compound, space group, case, functional, result
ScAl, Pm-3m, "Bi migration by the vacancy mechanism, on Al's site, paired with a vacancy of Al", r2SCAN meta-GGA, net Bader charge of the Bi atom in the transition state -1.61 e; μ(Bi) at the transition state 0 μB; saddle-point relaxation volume 20.9 Å3; minimum Bi-Sc distance at the transition state 2.95 Å; minimum Bi-Al distance at the transition state 3.37 Å
Ti2CN, "I41/amd, tetragonal", "Bi incorporated on the N sublattice (Bi_N), an ordered alloy", r2SCAN meta-GGA, net Bader charge of bismuth -0.58 e; local magnetic moment on Bi 0 μB; relaxation volume 24.8 Å3; d_min(Bi-Ti) 2.45 Å; d_min(Bi-C) 3.05 Å; d_min(Bi-N) 3.07 Å
Cu, "Fm-3m, cubic", "cleavage along a (111) plane doped with Bi at Cu sites, 18.09 Bi per nm² or 1 per primitive cell of the plane, neutral cell, cut between atomic planes 2.06 Å apart, with Bi on the relaxed surface after cleaving", r2SCAN meta-GGA, net Bader charge of bismuth 0.03 e; d_min(Bi-Bi) 2.527 Å; height h_Bi above the highest host surface atom 2.95 Å
one bismuth atom on free-standing monolayer 1H-WS2 with oxygen in place of one sulfur of the upper face, -, where it lands from above, r²SCAN+rVV10, "QB(Bi) 0.15 e; Hirshfeld atomic spin moment, Bi 2.62 μB; net spin moment 3 μB; d_min(Bi–O) 3.06 Å"